Calculations on ZnO-Al2O3-GeO2-In2O3 glass (18 mol% GeO2, 15 mol% Al2O3 and 4.8 mol% In2O3, balance ZnO) with r²SCAN+rVV10 (remark: a learned potential made the glass; this method failed its lab check; its conductivities tend to be low) yield an Allen–Feldman thermal conductivity κAF at T = 600 K of 0.858 W/mK.